Simulation summary

Compound, System, Functional, Remark, Shift of the vacuum level from the unmodified surface (against the potential deep in the slab) [eV]
"chlorine-modified α-Al2O3(1-102) (4.1 O/nm² of the bare surface replaced, each by 2 Cl)", 1.22 nm² supercell, HSE06//r2SCAN+rVV10, "a rebuilt layer, which a real surface needn't reach", 1.76